Computed values

Hole transport in BaHfN2 (barium hafnium nitride) in P4/nmm, No. 129 was studied in r²SCAN + spin-orbit coupling, where its S (900 K, doping 1e+18 cm⁻³) equals 762 μV K⁻¹, its S (900 K, doping 1e+19 cm⁻³) equals 564 μV K⁻¹, its S (900 K, doping 1e+20 cm⁻³) equals 368 μV K⁻¹ and its S (900 K, doping 1e+21 cm⁻³) equals 185 μV K⁻¹.
Ba2SnTe2S2 in P21/m (at 600 K) was studied in r²SCAN+rVV10, where its frequency ω at which the normalized cumulative κ_L reaches 50% equals 25 cm-1 and its frequency ω at which the normalized cumulative κ_L reaches 90% equals 94 cm-1.
Within r²SCAN + spin-orbit coupling, hole transport in BaIn2Se2S2 in Cccm, No. 66 is found to have a maximum power factor per unit relaxation time (PF/τ) at 300 K of 6.7 ×10¹⁰ W/(m K² s), a maximum power factor per unit relaxation time (PF/τ) at 600 K of 18 ×10¹⁰ W/(m K² s) and a maximum power factor per unit relaxation time (PF/τ) at 900 K of 27 ×10¹⁰ W/(m K² s).
Electrons in MgInGaTe4 in I-4 was studied in HSE06 + spin-orbit coupling, where its peak τ-scaled power factor σS²/τ at 300 K under the constraint abs(S) ≥ 100 μV K⁻¹ equals 10 ×10¹⁰ W/(m K² s).
CNAS (Ca3Al3NbSi2O14) was studied in r²SCAN, where its highest phonon frequency ω_max equals 1053 cm-1, its ω_LO,max at Γ equals 1053 cm-1, its average phonon frequency equals 443 cm-1, its θ_D (from mean phonon frequency) equals 850 K, its maximum phonon gap equals 23 cm-1 and its zero-point energy (ZPE) equals 82.4 meV per atom.
MgCu2-type ScAl2 was studied in r²SCAN, where its unscreened plasma frequency equals 4.2 eV, its root-mean-square Fermi velocity equals 0.46 ×10⁶ m/s, its total DOS at the Fermi level (both spins) equals 0.56 per eV per atom, its electron-phonon coupling strength equals 0.25, its electron-phonon coupling parameter for transport equals 0.27 and its median phonon energy weighted by α_tr²F(ω)/ω equals 26 meV.
Zn4InAs3 (zinc indium arsenide) in R-3m, No. 166 was studied in r²SCAN (remark: has imaginary modes; without LO-TO splitting), where its top zone-centre optical mode equals 221 cm-1.
Electrons in C10H6CaN4O4 in I41/amd was studied in r²SCAN + spin-orbit coupling, where its S (600 K, doping 1e+18 cm⁻³) equals -755 μV K⁻¹, its S (600 K, doping 1e+19 cm⁻³) equals -557 μV K⁻¹, its S (600 K, doping 1e+20 cm⁻³) equals -358 μV K⁻¹ and its S (600 K, doping 1e+21 cm⁻³) equals -158 μV K⁻¹.